* SrHfO3 (Pnma), carriers: electrons, per-atom: 0.05: DFT (r2SCAN) T_c at 0.05 e/atom electron doping (r2SCAN) 0.3 K, superconducting critical temperature T_c at an electron doping of 0.05 per atom (anisotropic theory, r2SCAN) 0.4 K, λ (r2SCAN, electron doping of 0.05 e/atom) 0.35, Allen-Dynes logarithmic average frequency ω_ln for n-type doping of 0.05 carriers per atom, calculated with r2SCAN 20.1 meV
* TeO2 (P21/c), carriers: electrons, per-atom: 0.05: DFT (r2SCAN) T_c at 0.05 e/atom electron doping (r2SCAN) 12.3 K, superconducting critical temperature T_c at an electron doping of 0.05 per atom (anisotropic theory, r2SCAN) 12.6 K, λ (r2SCAN, electron doping of 0.05 e/atom) 1.40, Allen-Dynes logarithmic average frequency ω_ln for n-type doping of 0.05 carriers per atom, calculated with r2SCAN 9.3 meV
* BaCaTaN3 (Cc), carriers: electrons, per-atom: 0.05: DFT (r2SCAN) T_c at 0.05 e/atom electron doping (r2SCAN) 10.2 K, superconducting critical temperature T_c at an electron doping of 0.05 per atom (anisotropic theory, r2SCAN) 10.8 K, λ (r2SCAN, electron doping of 0.05 e/atom) 0.87, Allen-Dynes logarithmic average frequency ω_ln for n-type doping of 0.05 carriers per atom, calculated with r2SCAN 17.2 meV
* ordered GaSe₀.₅S₀.₅ (P6₃mc, No. 186), carriers: electrons, per-atom: 0.05: DFT (r2SCAN) T_c at 0.05 e/atom electron doping (r2SCAN) 4.7 K, superconducting critical temperature T_c at an electron doping of 0.05 per atom (anisotropic theory, r2SCAN) 4.7 K, λ (r2SCAN, electron doping of 0.05 e/atom) 0.69, Allen-Dynes logarithmic average frequency ω_ln for n-type doping of 0.05 carriers per atom, calculated with r2SCAN 13.2 meV
* In₂Se₃ (R-3m, No. 166), carriers: electrons, per-atom: 0.05: DFT (r2SCAN) T_c at 0.05 e/atom electron doping (r2SCAN) 0.0 K, superconducting critical temperature T_c at an electron doping of 0.05 per atom (anisotropic theory, r2SCAN) 0.1 K, λ (r2SCAN, electron doping of 0.05 e/atom) 0.32, Allen-Dynes logarithmic average frequency ω_ln for n-type doping of 0.05 carriers per atom, calculated with r2SCAN 10.5 meV
* PtSn₃Se₂S₆ (P-3m1, No. 164), carriers: electrons, per-atom: 0.05: DFT (r2SCAN) T_c at 0.05 e/atom electron doping (r2SCAN) 11.4 K, superconducting critical temperature T_c at an electron doping of 0.05 per atom (anisotropic theory, r2SCAN) 12.1 K, λ (r2SCAN, electron doping of 0.05 e/atom) 0.86, Allen-Dynes logarithmic average frequency ω_ln for n-type doping of 0.05 carriers per atom, calculated with r2SCAN 18.4 meV
* ordered HgTa₀.₅Nb₀.₅HS₂ (P-6m2, No. 187), carriers: electrons, per-atom: 0.05: DFT (r2SCAN) T_c at 0.05 e/atom electron doping (r2SCAN) 20.6 K, superconducting critical temperature T_c at an electron doping of 0.05 per atom (anisotropic theory, r2SCAN) 24.1 K, λ (r2SCAN, electron doping of 0.05 e/atom) 2.01, Allen-Dynes logarithmic average frequency ω_ln for n-type doping of 0.05 carriers per atom, calculated with r2SCAN 10.6 meV
* OsGaAl₂ (P4₂/mnm, No. 136), carriers: electrons, per-atom: 0.05: DFT (r2SCAN) T_c at 0.05 e/atom electron doping (r2SCAN) 14.4 K, superconducting critical temperature T_c at an electron doping of 0.05 per atom (anisotropic theory, r2SCAN) 14.8 K, λ (r2SCAN, electron doping of 0.05 e/atom) 1.19, Allen-Dynes logarithmic average frequency ω_ln for n-type doping of 0.05 carriers per atom, calculated with r2SCAN 13.5 meV
* DyBiO₂Cl₂ (P4mm, No. 99), carriers: electrons, per-atom: 0.05: DFT (r2SCAN) T_c at 0.05 e/atom electron doping (r2SCAN) 1.7 K, superconducting critical temperature T_c at an electron doping of 0.05 per atom (anisotropic theory, r2SCAN) 1.7 K, λ (r2SCAN, electron doping of 0.05 e/atom) 0.50, Allen-Dynes logarithmic average frequency ω_ln for n-type doping of 0.05 carriers per atom, calculated with r2SCAN 15.3 meV
* CaTa₂N₄ (C2/m, No. 12), carriers: electrons, per-atom: 0.05: DFT (r2SCAN) T_c at 0.05 e/atom electron doping (r2SCAN) 2.0 K, superconducting critical temperature T_c at an electron doping of 0.05 per atom (anisotropic theory, r2SCAN) 2.7 K, λ (r2SCAN, electron doping of 0.05 e/atom) 0.46, Allen-Dynes logarithmic average frequency ω_ln for n-type doping of 0.05 carriers per atom, calculated with r2SCAN 26.3 meV
* HgNbHS₂ (P-6m2, No. 187), carriers: electrons, per-atom: 0.05: DFT (r2SCAN) T_c at 0.05 e/atom electron doping (r2SCAN) 16.9 K, superconducting critical temperature T_c at an electron doping of 0.05 per atom (anisotropic theory, r2SCAN) 25.2 K, λ (r2SCAN, electron doping of 0.05 e/atom) 1.30, Allen-Dynes logarithmic average frequency ω_ln for n-type doping of 0.05 carriers per atom, calculated with r2SCAN 14.5 meV